{"formula": "ordered Ba₀.₅Sr₀.₂₅Ca₀.₂₅Te", "sg": "P2/m", "xc": "PET-OMat-S (machine-learned potential)", "lowest zone-centre optic mode frequency (negative when imaginary) [cm^-1]": 43.94}
{"formula": "alpha-magnesium pyrovanadate", "sg": "P2₁/c", "case": "-3% uniaxial strain along [010], other dimensions held", "xc": "PET-OMAD-S (machine-learned potential)", "lowest zone-centre optic mode frequency (negative when imaginary) [cm^-1]": 107.2}
{"formula": "GeSiO₃", "sg": "P2/c", "case": "on the lattice of SnSiO3", "xc": "DFT-PBEsol", "lowest zone-centre optic mode frequency (negative when imaginary) [cm^-1]": 38.02, "mean electronic dielectric constant ε_∞": 3.384, "direction-averaged n(0)": 1.839}
{"formula": "GaCoCrRu", "sg": "F4̄3m", "xc": "MACE-MPA-0 (machine-learned potential)", "lowest zone-centre optic mode frequency (negative when imaginary) [cm^-1]": 163.2}
{"formula": "LaMg₂Ba", "sg": "Fm3̄m", "xc": "DFT-PBEsol", "lowest zone-centre optic mode frequency (negative when imaginary) [cm^-1]": 92.41}
{"formula": "Au₂MnMg", "sg": "Fm3̄m", "xc": "DFT-r2SCAN", "lowest zone-centre optic mode frequency (negative when imaginary) [cm^-1]": 73.56}
{"formula": "Ni3Ag2Cu2", "sg": "C2/m", "xc": "EAM (force field)", "lowest zone-centre optic mode frequency (negative when imaginary) [cm^-1]": 89.81}
{"formula": "ZnLi₂SiSe₂Te₂", "sg": "C2", "xc": "PET-OMAD-S+D3(BJ) (machine-learned potential)", "lowest zone-centre optic mode frequency (negative when imaginary) [cm^-1]": 55.71}
{"formula": "NbK₂Br₄I₂", "sg": "I4/mmm", "xc": "PET-OMat-S (machine-learned potential)", "lowest zone-centre optic mode frequency (negative when imaginary) [cm^-1]": -38.95}
{"formula": "C₁₂H₃₀I₄N₂", "sg": "C2/m", "case": "at 1.5 GPa", "xc": "DFT-PBEsol", "lowest zone-centre optic mode frequency (negative when imaginary) [cm^-1]": 33.03, "mean electronic dielectric constant ε_∞": 3.859, "direction-averaged n(0)": 1.964}
{"formula": "AlFeMn₂V₂", "sg": "Cmcm", "xc": "PET-OMat-S (machine-learned potential)", "lowest zone-centre optic mode frequency (negative when imaginary) [cm^-1]": 106.0}
{"formula": "In₃AsS₃", "sg": "P2₁/m", "xc": "PET-MAD-S 1.6 (machine-learned potential)", "lowest zone-centre optic mode frequency (negative when imaginary) [cm^-1]": 38.35}